At the r²SCAN level, Gd3BiO7 [Cmcm] (at 300 K) shows a lattice thermal conductivity within one 100 nm grain (a) of 1.6 W/(m K), a lattice thermal conductivity within one 100 nm grain (b) of 1.6 W/(m K) and a lattice thermal conductivity within one 100 nm grain (c) of 2.1 W/(m K). According to r2SCAN+U, Y2NiB4O10 [P21/c] (T = 600 K) has a lattice thermal conductivity within one 100 nm grain (a) of 4.2 W/(m K), a lattice thermal conductivity within one 100 nm grain (b) of 4.2 W/(m K) and a lattice thermal conductivity within one 100 nm grain (c) of 5.6 W/(m K). According to r2SCAN+rVV10, Zn5Te4S [Imm2] (at 300 K) has a lattice thermal conductivity within one 100 nm grain (a) of 4.7 W/(m K), a lattice thermal conductivity within one 100 nm grain (b) of 3.1 W/(m K) and a lattice thermal conductivity within one 100 nm grain (c) of 3.6 W/(m K). According to r²SCAN, Ba2CuZn2P3 [P63/mmc] (at 300 K) has a lattice thermal conductivity within one 100 nm grain (a) of 3.0 W/(m K), a lattice thermal conductivity within one 100 nm grain (b) of 3.0 W/(m K) and a lattice thermal conductivity within one 100 nm grain (c) of 2.0 W/(m K). According to r²SCAN, Ca5Zr3F22 [P21212] (at 300 K) has a lattice thermal conductivity within one 100 nm grain (a) of 1.5 W/(m K), a lattice thermal conductivity within one 100 nm grain (b) of 1.4 W/(m K) and a lattice thermal conductivity within one 100 nm grain (c) of 1.1 W/(m K). According to r2SCAN+rVV10, HfSnSe4 [C2/m] (T = 300 K) has a lattice thermal conductivity within one 100 nm grain (a) of 0.58 W/(m K), a lattice thermal conductivity within one 100 nm grain (b) of 3.2 W/(m K) and a lattice thermal conductivity within one 100 nm grain (c) of 1.8 W/(m K). According to r²SCAN, YWB4 [Pbam] (T = 600 K) has a lattice thermal conductivity within one 100 nm grain (a) of 8.4 W/(m K), a lattice thermal conductivity within one 100 nm grain (b) of 7.2 W/(m K) and a lattice thermal conductivity within one 100 nm grain (c) of 9.7 W/(m K). At the r²SCAN level, wurtzite-stannite Cu2HgGeS4 (T = 300 K) shows a lattice thermal conductivity within one 100 nm grain (a) of 1.1 W/(m K), a lattice thermal conductivity within one 100 nm grain (b) of 0.73 W/(m K) and a lattice thermal conductivity within one 100 nm grain (c) of 0.88 W/(m K).